First-principles data

Compound; Symmetry; Functional; Electron DOS mass [m₀]; Minimum energy separation to the next conduction band for states near the CBM [eV]; Smallest principal value of the conduction-band effective mass tensor [m₀]; Maximum directional electron effective mass [m₀]; Energy of the next band above the CBM at the same k-point, relative to the CBM [eV]; Hole density-of-states effective mass [m₀]
Ge2Br; P-3m1; r2SCAN+D4; 0.43; 0.04; 0.08; 30.6; 0.04; 1.09